DFT results

| crystal | system | method | remark | (+1/0) charge transition level above the VBM of Al0.25Ga0.75N [eV] | trap level (+1/0) below EC of Al0.25Ga0.75N [eV] | defect level (+1/0) above EV of a-SiO2 [eV] | (+1/0) charge transition level below the CBM of amorphous SiO2 [eV] | (0/-1) charge transition level above the VBM of Al0.25Ga0.75N [eV] | trap level (0/-1) below EC of Al0.25Ga0.75N [eV] |
|---|---|---|---|---|---|---|---|---|---|
| near-interface V_N, SiO2 on the polar faces of Al0.25Ga0.75N | 5.9 Å into the Al0.25Ga0.75N from interface 2, the N face, (000-1), of Al0.25Ga0.75N against SiO2, at a site bonded to 2 Al + 2 Ga | DFT-HSE06 | one site in one model; this method missed its lab check | 3.28 | 0.44 | 4.24 | 3.23 | 3.44 | 0.28 |